DFT results

At the rev-vdW-DF2 level, CHCHCHCHC* dissociation into CHCHC* and C$_2$H$_2$* on Mo(321) (remark: this method missed its lab check) shows a reaction barrier measured from the adsorbed reactant of 0.79 eV.

According to RPBE//rev-vdW-DF2, the reaction cyclo[CH(O)CHCHCHCH]* → cyclo[CCHCH(O)CHCH]* + H* on Ru(10-11) has a reaction barrier measured from the adsorbed reactant of 0.62 eV.

At the r2SCAN+rVV10//rev-vdW-DF2 level, B–C bond cleavage (BC* → B* + C*) on the (211) face of Rh (remark: the same calculation in rev-vdW-DF2 missed its lab check; the slab's lower magnetic state isn't used) shows a reaction barrier measured from the adsorbed reactant of 0.57 eV.

According to optB88-vdW//rev-vdW-DF2, the reaction SiHF* → SiF* + H* on Ir(211) (remark: the same calculation in rev-vdW-DF2 missed its lab check; the saddle is mainly another motion than the bond's breaking) has a reaction barrier measured from the adsorbed reactant of 0.12 eV.

At the optB88-vdW//rev-vdW-DF2 level, the reaction CHCC* → CH* + C2* on Mo/Si-terminated tetragonal MoSi2(110) (remark: the same calculation in rev-vdW-DF2 missed its lab check; the saddle has no imaginary mode on a rigid slab; a much lower path may exist) shows a reaction barrier measured from the adsorbed reactant of 1.42 eV.